Calculated properties

Crystal & Case & Theory & Remark & Result \\
\hline
hydroxylated α-Al2O3(0001), with 15.3 bridging OH per nm² & band of the rock of CH3 bonded to Al (mixed with the bend of OH bonded to two Al; the lower in wavenumber of 2 such; one mode per cell) at the reacting site after the step O-SiMe3* + AlMe3 → O-AlMe2* + SiMe4 (earlier: SiMe3(NMe2) binds at O-H and loses NMe2 as HNMe2), 1.4 nm² cell & rev-vdW-DF2 & not checked against measurements; the product may have lower forms; less sure, as it couples to atoms that were held & infrared intensity (per cell, field normal to the surface) 1.7 km/mol \\
OH-terminated α-cristobalite SiO2(101) with 4.9 single Si-OH groups per nm² & band of the O-H stretch of OH bonded to In (2 modes per cell) at the reacting site before the step In-O-H* + HfCl4 → In-O-HfCl3* + HCl (earlier: InMe3 binds at O-H and loses Me as CH4, then H2O replaces the grafted group's Me with OH, releasing CH4 (twice)), 1.6 nm² cell & DFT (PBEsol) & not checked against measurements & infrared intensity (per cell, field normal to the surface) 21 km/mol \\
otherwise H-saturated Si(111) surface & band of the bend of GeH bonded to three Si (2 modes per cell) at the reacting site before the step Cl* + H* → HCl(g) (at two neighbouring top atoms (Ge-Cl and Ge-H)), 1.2 nm² cell & rev-vdW-DF2 & not checked against measurements & infrared intensity (per cell, field normal to the surface) 0.0 km/mol \\
clean (111) surface of iridium & band of the antisymmetric Ti-N stretch of N bonded to two C, Ir and Ti (mixed with the skeletal bend at N bonded to two C, Ir and Ti; one mode per cell) at the reacting site after the step Ti(NMe2)4 → Ti(NMe2)3* + NMe2*, 1.0 nm² cell & r²SCAN+rVV10 & not checked against measurements; the product may have lower forms & infrared intensity (per cell, field normal to the surface) 0.2 km/mol \\
bare Mo(110) & band of the skeletal bend at CH bonded to two C and three Mo (the 5th highest in wavenumber of 5 such; one mode per cell) at the reacting site after the step Pt(MeCp)Me3 → Pt(MeCp)Me2* + Me*, 1.1 nm² cell & DFT (PBEsol) & not checked against measurements; other bonds also changed, which the equation doesn't show; the product may have lower forms & infrared intensity (per cell, field normal to the surface) 0.0 km/mol \\
amorphous Si3N4 with 4.3 NH2/nm² and 4.3 NH/nm² & band of the rock of NH2 bonded to Si (mixed with the motion of the slab's own bonds; Si-N stretch of NH2 bonded to Si; the lower in wavenumber of 2 such; 4 modes per cell) at the reacting site before the step N-H* + HfCl4 → N-HfCl3* + HCl, 1.2 nm² cell & rev-vdW-DF2 & not checked against measurements; one small patch, and a learned potential made the glass & infrared intensity (per cell, field normal to the surface) 33 km/mol \\
hydroxylated m-HfO2(-111) with 2.3 terminal and 2.3 bridging OH groups per nm² & band of the bend of CH bonded to two C and Ru (the 2nd highest in wavenumber of 6 such; one mode per cell) at the reacting site after the step O-H* + RuCp2 → O-Ru(C5H5)* + CpH, 1.3 nm² cell & DFT (PBEsol) & not checked against measurements; the product may have lower forms; rough, from few k-points & infrared intensity (per cell, summed over both in-plane directions) 2.0 km/mol \\
bare p(2x2) Ge(100) slab with buckled Ge–Ge dimers & band of the symmetric C-H stretch of CH3 bonded to N (the higher in wavenumber of 2 such; 2 modes per cell) at the reacting site after the step Hf(NEtMe)4 → Hf(NEtMe)3* + NEtMe*, 1.3 nm² cell & rev-vdW-DF2 & not checked against measurements; the product may have lower forms & infrared intensity (per cell, field normal to the surface) 12 km/mol \\
bare Si0.5Ge0.5(001)-2×1 & band of the wag of SiH2 bonded to two Si (mixed with the twist of SiH2 bonded to two Si; rock of SiH3 bonded to Si; one mode per cell) at the reacting site after the step Si2H6(g) → Si2H5* + H* (at the two atoms of one dimer (bare Si and bare Si)), 2.5 nm² cell & rev-vdW-DF2 & not checked against measurements; the product may have lower forms & infrared intensity (per cell, field normal to the surface) 10 km/mol \\
clean (111) surface of rhodium & band of the C-H stretch of CH3 bonded to two Rh (the lower in wavenumber of 2 such; one mode per cell) at the reacting site after the step OMe* → O* + CH3* (earlier: OMe is adsorbed alone), 1.0 nm² cell & DFT (PBEsol) & not checked against measurements; the product may have lower forms & infrared intensity (per cell, field normal to the surface) 0.9 km/mol \\
bare Ru(0001) & band of the twist of CH2 bonded to C and three Ru (one mode per cell) at the reacting site before the step ZnEt* → Zn* + Et* (earlier: ZnEt2 dissociates at its bond to Et), 1.0 nm² cell & DFT (PBEsol) & not checked against measurements & infrared intensity (per cell, field normal to the surface) 0.0 km/mol \\
clean (111) surface of copper & band of the C-H stretch of CH bonded to two C and Cu (4 modes per cell) at the reacting site after the step RuCp2 → Ru(C5H5)* + C5H5*, 0.9 nm² cell & DFT (PBEsol) & not checked against measurements; the product may have lower forms & infrared intensity (per cell, field normal to the surface) 0.2 km/mol \\